gaseous SeH(NEt2)⁻, doublet, in loosely held pieces, anion of: (diethylamido)hydridoselenium by ωB97X-D3(BJ) => minimum internuclear distance r_min(Se–H) 1.472 Å, Se–N separation 4.325 Å